Simulation summary

Compound & Symmetry & System & Method & Remark & Result \\
\hline
3C-carborundum & F-43m, no. 216 & In substituting for C (InC), defect density 1e20 cm-3, +2 charge state, 3 unpaired spins, electron-phonon scattering not included & HSE06 (partly with r2SCAN force constants) + T-matrix and Boltzmann transport & the same calculation in r2SCAN missed its lab check on dopants that give free carriers; the defect's scattering is probably a little low; leaves out scattering by the defect's spin or reorientation; may not be converged in the phonon mesh; from a small supercell, whose images affect the defect strongly & lattice thermal conductivity at 300 K with a boundary scattering length of 20 nm 28.7 W/(m·K); lattice thermal conductivity at 300 K with a boundary scattering length of 100 nm 61.6 W/(m·K); lattice thermal conductivity at 300 K with a boundary scattering length of 1000 nm 101 W/(m·K) \\
w-aluminium nitride & - & interstitial As atom (As(i)), q = -1, without phonon-carrier scattering, orientational average & HSE06 (partly with r2SCAN force constants) + T-matrix and Boltzmann transport & the same calculation in r2SCAN missed its lab check on dopants that give free carriers; the defect's scattering is probably a little low; rough, as it's largely extrapolated to long waves; rough, as a distortion around the defect is nearly unstable & κL at 300 K with 1 × 10²¹ defects/cm³ 17.5 W/(m·K) \\
cubic diamond (carbon) & - & interstitial Mn atom (Mn(i)), [defect] = 1×10²⁰ cm⁻³, q = +1, ignoring scattering from mobile carriers & r2SCAN + T-matrix and Boltzmann transport & this method missed its lab check on dopants that give free carriers; rough, as a distortion around the defect is nearly unstable & lattice thermal conductivity at 300 K with a boundary scattering length of 20 nm 53.2 W/(m·K); lattice thermal conductivity at 300 K with a boundary scattering length of 100 nm 113 W/(m·K); lattice thermal conductivity at 300 K with a boundary scattering length of 1000 nm 167 W/(m·K) \\
IGZO & R3m, no. 160 & As substituting for In (AsIn), ordered model, q = 0, defect density 1e20 cm⁻³, orientational average & HSE06 (partly with r2SCAN force constants) + T-matrix and Boltzmann transport & the same calculation in r2SCAN missed its lab check; the real, disordered material conducts heat much less well & lattice thermal conductivity κL at 300 K in the mass-only approximation for defect scattering 24.8 W/(m·K); phonon thermal conductivity at 300 K with defect-induced force-constant changes but no mass difference 21.0 W/(m·K) \\